Computed values

| Compound | Space group | Functional | Remark | ΔH_mix relative to GaPO4 (C2221) and AlPO4 (C2221) [meV/atom] |
|---|---|---|---|---|
| Al1 Ga1 O8 P2 | #5 | hybrid DFT (HSE06) | doubtful: it includes the strain energy of another functional's geometry | 0.240 |